Simulation summary

Compound	Symmetry	Functional	Remark	Energy of mixing from CoNi3GeSi3 and CoRu3GeSi3 in the R3 structure [meV/atom]
Co₂NiRu₅Ge₂Si₆	P1	HISS	doubtful: it includes the strain energy of another functional's geometry	46.03